{"formula": "double perovskite Ba2ScNbO6", "sg": "Fm-3m", "xc": "DFT-PBEsol", "remark": "doubtful", "me* [m0]": 0.61}
{"formula": "ordered Hf0.5Zr0.5Cl4", "sg": "P2", "case": "(001) in-plane biaxial strain of -1.5%", "xc": "rev-vdW-DF2", "me* [m0]": 3.67}
{"formula": "ordered Cd0.5Hg0.5BrI", "sg": "Pmm2", "xc": "PBE+D3(BJ)+SOC", "me* [m0]": 0.23}
{"formula": "ordered ZrS1.25Se0.75", "case": "sheet", "xc": "DFT-PBEsol", "remark": "doubtful", "me* [m0]": 0.41}
{"formula": "LiAlF4", "sg": "R-3m", "xc": "DFT-PBE", "me* [m0]": 0.58}
{"formula": "scandium bismuth oxide (Sc3BiO6)", "sg": "R32", "case": "R3 ordering, 38% unlike pairs", "xc": "DFT-PBEsol", "remark": "doubtful", "me* [m0]": 1.28}
{"formula": "scandium indium telluride (ScInTe3)", "sg": "P3m1", "xc": "r2SCAN+D3(BJ)", "me* [m0]": 0.47}
{"formula": "Ca4PSbO", "sg": "I4mm", "case": "+1.6% biaxial strain in the (001) plane", "xc": "PBE+D3(BJ)", "me* [m0]": 0.24}